Simulation summary

At the PBEsol ΔSCF on r2SCAN+rVV10 geometries level, an N atom (in a molecule with no bond to the surface; bonded to 2 H and C; accepting an H bond from O, donating an H bond to O) of intact adsorbed BuNH2 on α-cristobalite SiO2(101) with 4.9 single silanols per nm² (coverage 0.61 per nm²) (remark: not checked against measurements) shows a core-level N 1s binding-energy shift (relative to N bonded to 2 H and C in gaseous BuNH2) of 0.55 eV.